DFT results

| Crystal | Symmetry | Functional | Modulus of rigidity [GPa] | Young's modulus [GPa] |
|---|---|---|---|---|
| rhombohedral CsNi<sub>3</sub>In<sub>4</sub> | R-3m | r²SCAN+rVV10 | 24 | 58 |